First-principles data

crystal  symmetry  theory  result
NbYN$_{2}$Br$_{2}$  P2/c  r2SCAN+rVV10  E$_{form}$ -1.63 eV per atom
TlGeSbO6  P312  r2SCAN+rVV10  atomic volume 11.8 A^3/atom
Si: silicon with 1 As and 2 C added, and 2 Si removed, structure bd4049  -  Ours   (PBEsol)  relative energy (starting structure = 0) -1.72 eV
TiMgN$_{2}$  R-3m  r2SCAN  E$_{form}$ -1.56 eV per atom